formula; space group; functional; largest spin moment on one atom [μB]; largest orbital moment on one atom, in size [μB]
NiSnF6; R-3; PBEsol+SOC; 1.689; 0.168